Calculated properties

compound, space group, method, result
Cd2Mg5O7, R3m, r2SCAN, elastic constant C13 75.42 GPa; elastic constant C33 236.1 GPa; elastic constant C44 27.30 GPa; Poisson's ratio (Hill average) 0.358; longitudinal speed of sound in a polycrystal 6.285 km/s; transverse speed of sound in a polycrystal 2.952 km/s
VTi2Se6, R-3, rVV10, elastic constant C13 20.85 GPa; elastic constant C33 45.56 GPa; elastic constant C44 13.85 GPa; largest spin moment on one atom 1.156 μB; Poisson's ratio (Hill average) 0.263
BeCdSi2As4, I-4, PBEsol, elastic constant C13 54.77 GPa; elastic constant C33 112.9 GPa; elastic constant C44 54.52 GPa; Poisson's ratio (Hill average) 0.259; longitudinal speed of sound in a polycrystal 5.284 km/s; transverse speed of sound in a polycrystal 3.016 km/s
TiWAl, I4mm, HSE06, elastic constant C13 113.4 GPa; elastic constant C33 262.7 GPa; elastic constant C44 118.6 GPa; Poisson's ratio (Hill average) 0.329
NaBaAgSnS4, I-4, PBEsol, elastic constant C13 26.29 GPa; elastic constant C33 47.20 GPa; elastic constant C44 13.84 GPa; Poisson's ratio (Hill average) 0.337; longitudinal speed of sound in a polycrystal 3.741 km/s; transverse speed of sound in a polycrystal 1.857 km/s
TaIrRhIn, I-4m2, PBEsol, "elastic constant C13 192.8 GPa; elastic constant C33 387.4 GPa; elastic constant C44 98.91 GPa; Drude plasma energy (mean over directions) 2.708 eV; Drude plasma energy (along c) 3.985 eV; resistivity times mean free path, ρλ (mean over directions) 28.11 10⁻¹⁶ Ω m²"
Mo2RuNi, P4/mmm, PBEsol, elastic constant C13 212.3 GPa; elastic constant C33 438.7 GPa; elastic constant C44 172.6 GPa; Drude plasma energy (mean over directions) 6.446 eV; Drude plasma energy (in the basal plane) 6.395 eV; Drude plasma energy (along c) 6.546 eV
BaRh2Si, R-3m, PBEsol, elastic constant C13 40.96 GPa; elastic constant C33 100.5 GPa; elastic constant C44 11.69 GPa; Drude plasma energy (mean over directions) 3.700 eV; Drude plasma energy (in the basal plane) 3.919 eV; Drude plasma energy (along c) 3.215 eV
SrAgP, P-6m2, PBEsol, elastic constant C13 25.82 GPa; elastic constant C33 94.02 GPa; elastic constant C44 27.57 GPa; Drude plasma energy (mean over directions) 1.866 eV; Drude plasma energy (in the basal plane) 2.031 eV; Drude plasma energy (along c) 1.482 eV
K2CaPbBr6, R3, PBEsol, elastic constant C13 16.66 GPa; elastic constant C33 22.01 GPa; elastic constant C44 8.59 GPa; Poisson's ratio (Hill average) 0.358; longitudinal speed of sound in a polycrystal 2.799 km/s; transverse speed of sound in a polycrystal 1.315 km/s
MgY2Te4, R-3m, rVV10, elastic constant C13 16.23 GPa; elastic constant C33 49.09 GPa; elastic constant C44 12.59 GPa; Poisson's ratio (Hill average) 0.265
Pb2BO3Br, P321, PBEsol, elastic constant C13 15.23 GPa; elastic constant C33 37.22 GPa; elastic constant C44 13.22 GPa; Poisson's ratio (Hill average) 0.300; longitudinal speed of sound in a polycrystal 2.865 km/s; transverse speed of sound in a polycrystal 1.531 km/s
Ba2SrAu, P4/mmm, PBEsol, elastic constant C13 10.86 GPa; elastic constant C33 26.08 GPa; elastic constant C44 9.46 GPa; Drude plasma energy (mean over directions) 2.827 eV; Drude plasma energy (in the basal plane) 2.912 eV; Drude plasma energy (along c) 2.648 eV
niobium digermanide, I4/mmm, LDA, elastic constant C13 85.92 GPa; elastic constant C33 350.7 GPa; elastic constant C44 162.9 GPa; Poisson's ratio (Hill average) 0.189; longitudinal speed of sound in a polycrystal 6.307 km/s; transverse speed of sound in a polycrystal 3.908 km/s
YHCl2, P63/mmc, rVV10, elastic constant C13 10.00 GPa; elastic constant C33 33.23 GPa; elastic constant C44 8.17 GPa; Poisson's ratio (Hill average) 0.251
B2NP, P-4m2, LDA, elastic constant C13 125.1 GPa; elastic constant C33 528.1 GPa; elastic constant C44 258.7 GPa; Poisson's ratio (Hill average) 0.149; Vickers hardness (empirical estimate) 33.73 GPa; longitudinal speed of sound in a polycrystal 12.85 km/s
K3ScNb2O8, P-3m1, PBEsol, elastic constant C13 11.15 GPa; elastic constant C33 105.6 GPa; elastic constant C44 14.79 GPa; Poisson's ratio (Hill average) 0.256; longitudinal speed of sound in a polycrystal 4.920 km/s; transverse speed of sound in a polycrystal 2.819 km/s
AgCuZnSiTe4, I-4, HSE03+SOC, elastic constant C13 38.59 GPa; elastic constant C33 65.44 GPa; elastic constant C44 27.89 GPa; Poisson's ratio (Hill average) 0.309; longitudinal speed of sound in a polycrystal 3.666 km/s; transverse speed of sound in a polycrystal 1.929 km/s
Zn2SeTe, R-3m, PBEsol, elastic constant C13 50.91 GPa; elastic constant C33 118.3 GPa; elastic constant C44 35.23 GPa; Poisson's ratio (Hill average) 0.308; longitudinal speed of sound in a polycrystal 4.089 km/s; transverse speed of sound in a polycrystal 2.153 km/s
Ga4Al4TeSe7, P3m1, HSE06+D3(BJ), elastic constant C13 12.37 GPa; elastic constant C33 46.43 GPa; elastic constant C44 12.41 GPa; Poisson's ratio (Hill average) 0.242
Ba2LaAu, P4/mmm, PBEsol, elastic constant C13 15.00 GPa; elastic constant C33 27.06 GPa; elastic constant C44 14.85 GPa; Drude plasma energy (mean over directions) 3.770 eV; Drude plasma energy (in the basal plane) 3.919 eV; Drude plasma energy (along c) 3.453 eV
Co2Cu2Al, I4/mmm, PBEsol, elastic constant C13 173.6 GPa; elastic constant C33 207.1 GPa; elastic constant C44 147.2 GPa; largest spin moment on one atom 0.650 μB; Poisson's ratio (Hill average) 0.324; longitudinal speed of sound in a polycrystal 5.947 km/s
RuNiCu, P4mm, PBEsol, elastic constant C13 195.8 GPa; elastic constant C33 279.7 GPa; elastic constant C44 135.1 GPa; largest spin moment on one atom 0.298 μB; Poisson's ratio (Hill average) 0.335; longitudinal speed of sound in a polycrystal 5.813 km/s
MgIn2GeN4, I-42m, r2SCAN, elastic constant C13 126.8 GPa; elastic constant C33 186.9 GPa; elastic constant C44 107.1 GPa; Poisson's ratio (Hill average) 0.297; longitudinal speed of sound in a polycrystal 6.449 km/s; transverse speed of sound in a polycrystal 3.463 km/s